According to MS0, Cr_Fe (next to 4 Fe, 4 Mn and 4 Ni) in Ni2Fe2Mn (P4/mmm, tetragonal) (Cr doping level: 25%) has a density of electronic states g(E) within roughly 0.4 eV on either side of the Fermi level of 0.717 states/eV per atom, a spin polarisation in the vicinity of the Fermi level of -27.86 %, a net spin magnetization integrated over the cell of 18.45 μB and a largest local magnetic moment (spin contribution) of 3.603 μB.

According to DFT-HSE06, TaNbW4Mo2 (P-4m2) has a density of electronic states g(E) within roughly 0.4 eV on either side of the Fermi level of 0.358 states/eV per atom.

At the r²SCAN+rVV10+SOC level, AgZrHf (I4mm, tetragonal) shows a density of electronic states g(E) within roughly 0.4 eV on either side of the Fermi level of 0.519 states/eV per atom.

According to DFT-PBEsol, C_i (q = 0) in InHf2N (P6_3/mmc, hexagonal) (supercell of 32 atoms) has a density of electronic states g(E) within roughly 0.4 eV on either side of the Fermi level of 0.334 states/eV per atom.